First-principles data

With r²SCAN on HSE06 geometries, we obtain for a Pd-on-Hf substitution (Pd_Hf) in monoclinic hafnium oxide (charge state +2, total spin 1, approximate point group C1) a net spin on all the Hf atoms of -0.06 electrons, a net spin on all the O atoms of 1.94 electrons and a net spin on all the Pd atoms of 0.12 electrons.